First-principles data

Compound  Space group  expt.  Theory  Result
SrSnN2  R-3m  -  DFT-r2SCAN  energy relative to the most stable decomposition products 81 meV/atom
Rb2Sr2Co2O7  P-31m  -  r²SCAN+U  magnetic moment per atom 0.00 μB per atom
zinc blende ZnTe  -  band gap 2.3 eV (300 K)  HSE06 with spin-orbit coupling  energy gap Eg from the HSE06 hybrid functional with spin–orbit interaction 2.03 eV; HSE06 valence-band split-off gap Δso 0.985 eV; VB-edge spin splitting Δv from HSE06 0.000 meV; HSE06 spin-splitting energy ΔE at the CBM 0.000 meV; αR (CBM, HSE06) 0.00 eV Å; valley splitting at the valence band maximum (HSE06) 0.000 meV
Mg2NiH4  I-42m  -  r²SCAN+rVV10  formation energy from the elements -0.26 eV per atom